[PBE+U] Li3Fe2SnO6 (P-1, triclinic): lattice constant a = 3.079 Å, lattice constant b = 6.130 Å, lattice constant c = 6.729 Å
[r2SCAN+SOC] Zn4ZrP2As2 (P4/mmm, tetragonal): energy of formation = -0.39 eV per atom
[PBEsol+D3(BJ)] TlGaPAs (P3m1, trigonal) (remark: doubtful): density of states within about 0.2 eV of the Fermi level = 0.040 states/eV per atom
[DFT-PBEsol] MgZn2S2Se (P3m1, trigonal), at 1 gigapascals: volume = 21.1 Å³ per atom
[DFT-PBEsol] GeSi5N8 (I-4, tetragonal), +0.8% biaxial strain parallel to (001): volume = 9.9 Å³ per atom
[DFT-PBEsol] CaCo2Ge2 (I4/mmm, tetragonal): density of states within about 0.2 eV of the Fermi level = 0.448 states/eV per atom, Drude plasma energy (mean over directions) = 3.763 eV, Drude plasma energy (in the basal plane) = 3.316 eV, Drude plasma energy (along c) = 4.527 eV, resistivity times mean free path, ρλ (mean over directions) = 16.72 10⁻¹⁶ Ω m², resistivity times mean free path, ρλ (in the basal plane) = 19.27 10⁻¹⁶ Ω m²
[DFT-PBE] TiCrO4 (Pmn21, orthorhombic) (remark: doubtful: it includes the strain energy of another functional's geometry): energy of formation = -2.42 eV per atom
[DFT-PBE] NdCoB2 (Pmn21, orthorhombic): net moment = 0.88 μB per atom